Crystal  Space group  System  Method  Remark  Result
Mo4VBa5O20  P-1, triclinic  -  r2SCAN+U  the magnetic order is undecided  net spin moment 0.0 μB/atom
Be2CuPt4  I4/mmm, tetragonal  (103)-oriented surface  r2SCAN  -  E_vac − EF 4.9 eV
GeSiB6  Imma  -  r2SCAN  -  volumetric mass density 3.31 g cm⁻³; energy above the convex hull of competing phases -2 meV per atom; cohesive energy Ec 5.72 eV/atom
Hf2Te3  P-4m2, tetragonal  -  rev-vdW-DF2  -  volumetric mass density 9.48 g cm⁻³; energy above the convex hull of competing phases 158 meV per atom; total DOS at the Fermi energy 0.76 per eV per atom